A surface Ru atom (bonded to H and 9 Ru, and to S of the adsorbate; 0.1 Å above the adsorbate-free surface's top heavy atom) beside the adsorbed product of the step EtSH → SEt* + H* (EtSH dissociates at a bond to H) on pristine Ru(0001) (coverage 0.99 per nm²) was studied in r2SCAN ΔSCF on r2SCAN+rVV10 geometries (remark: its lab check passed, but had no case like this; the product may have lower forms), where its core-level Ru 3d5/2 binding energy (from the Fermi level, calibrated to one measured line) equals 279.78 eV, its core-level Ru 3d5/2 binding-energy shift (relative to the substrate's own line) equals -0.21 eV, its initial-state part of the Ru 3d5/2 shift (relative to the substrate's own line) equals -0.20 eV and its final-state (screening) part of the Ru 3d5/2 shift (relative to the substrate's own line) equals -0.01 eV.
A surface Ru atom (bonded to H, 6 Al and 4 Ru, and to S of the adsorbate; 0.2 Å above the adsorbate-free surface's top heavy atom) beside reacted EtSH (split into C2H5S (on Ru) and H (on Ru)) on bare RuAl(110) (coverage 1.00 per nm²) was studied in r2SCAN ΔSCF on r2SCAN+rVV10 geometries (remark: its lab check passed, but had no case like this; its calibration, in a metal, may not carry over; other products may be lower), where its core-level Ru 3d5/2 binding energy (from the Fermi level, calibrated to one measured line) equals 279.12 eV.